Simulation summary

HgZn5S5Se (P3m1, #156) by r²SCAN => direction-averaged hole mass mh (harmonic mean) 0.527 m_0, median optical excitation energy 6.306 eV
C7H3ClN2O2 (P-1, #2), external pressure of 4.5 GPa by HSE06+D3(BJ) (remark: doubtful) => direction-averaged hole mass mh (harmonic mean) 3.434 m_0
CsAgZnSe2 (Cmme, #67), keeping the CsAuZnSe2 lattice by GGA-PBEsol => direction-averaged hole mass mh (harmonic mean) 0.656 m_0
C27H20OSe2 (P-1, #2) by r²SCAN => direction-averaged hole mass mh (harmonic mean) 4.873 m_0
ordered Mg0.4Cd0.4Zn0.2Te (Imm2, #44) by mBJ => direction-averaged hole mass mh (harmonic mean) 0.419 m_0, median optical excitation energy 5.330 eV
BaSiSb2O8 (C2/m) by GGA-PBEsol (remark: doubtful) => direction-averaged hole mass mh (harmonic mean) 2.069 m_0
Rb2InBiI6 (R3, #146) by TASK => direction-averaged hole mass mh (harmonic mean) 0.222 m_0
Ag2CdSiS3Te (Cm, #8) by r²SCAN => direction-averaged hole mass mh (harmonic mean) 0.768 m_0